{"formula": "orthorhombic AsGa₃P₂", "sg": "Imm2, no. 44", "xc": "r2SCAN", "remark": "doubtful", "electron band mass [m_e]": 0.19}
{"formula": "A-type Y2O3", "sg": "P-3m1", "case": "+0.5% biaxial strain in the (0001) plane", "xc": "PBE", "electron band mass [m_e]": 0.81}